[HSE] C on O's site with added F near the interface of amorphous SiO2 on amorphous InGaZnO4 (model 2), 2.0 Å into the amorphous InGaZnO4 from interface 1 (remark: one site in one model): net spin moment (charge state +2) = 1 μB, largest Hirshfeld spin of one atom, on C (charge state +2) = 0.34 μB
[HSE] silicon in place of carbon close to where SiO₂ meets the polar surfaces of the 4H polytype of SiC, 3.8 Å beneath the SiO₂-covered (0001) Si face of 4H-SiC, interface 1, site coordinated to 4 Si (remark: one site in one model): net spin moment (charge state +2) = 2 μB, length of the Si atom's shortest bond, to Si (charge state +2) = 2.21 Å, intrinsic atomic orbital (IAO) charge of the Si atom (charge state +2) = 0.02 e, largest Hirshfeld spin of one atom, on Si (charge state +2) = 0.44 μB